Simulation summary

Formula & Space group & System & Theory & Remark & Result \\
\hline
LiCs2Sb & Cmcm & - & PET-OMat-S (machine-learned potential) & without LO-TO splitting & highest-frequency Γ mode without LO–TO splitting 420 cm⁻¹ \\
ordered Mg0.75Cd0.125Zn0.125O & Cmmm & neutral V_O (next to 5 Mg and 1 Zn), 32-atom cell, from the pure elements & HSE06 & doubtful: it includes the strain energy of another functional's geometry & formation energy E_f 6.25 eV \\
CsZnAs & C2/m & (010) surface, 6.3 Å film & PBEsol & - & computed direct band gap 0.791 eV \\
(100)-oriented Au3Pd2Ca2 surface & C2/m & 13.4 Å film & LDA & doubtful: it includes the strain energy of another functional's geometry & γ_surf 1.30 J/m^2 \\
(100)-oriented V2Ta3C5 surface & C2/m & 4.4 Å film & r2SCAN & - & work function Φ 4.33 eV \\
(11-20)-oriented SnPbTe2 surface & R3m & 6.6 Å film & PBEsol & - & electron affinity χ 4.09 eV \\
(100)-oriented In2Ti5Sb surface & I4/mmm & 6.2 Å film & HSE12s & - & work function Φ 4.22 eV \\
(0001)-oriented Fe3Mn surface & P6_3/mmc & 3.9 Å film & PBEsol & doubtful & work function Φ 5.13 eV \\